Computed values

Ag2GeO3 (#36), (100)-oriented surface, 4.8 Å slab / HSE06 / ionization potential 6.42 eV
SnS2 (#166), freestanding sheet, 3-layer / rVV10 / ionization potential 6.77 eV; vs lab value: SnS2 (P-3m1): ionisation energy 6.54 eV
Ag2Zn2TeO6 (#12), (010)-oriented surface, 9.2 Å slab / LDA / ionization potential 5.54 eV
Bi2Ge2O7 (#12), (110)-oriented surface, 11.3 Å slab / LDA / ionization potential 6.47 eV
CsAgBr2, (100)-oriented film, approx. thickness 10 Å, Au instead of the outermost Ag / PBEsol / ionization potential 5.58 eV
MgV2O6 (#15), (001)-oriented surface, 5.4 Å slab / r2SCAN / ionization potential 7.73 eV
InGaSeTe (#156), freestanding sheet, 2-layer / rVV10 (remark: doubtful) / ionization potential 5.63 eV
Sn2TeSe6, neutral point defect Te_Sn in a sheet, simulation box of 27 atoms / HLE17 / ionization potential 7.09 eV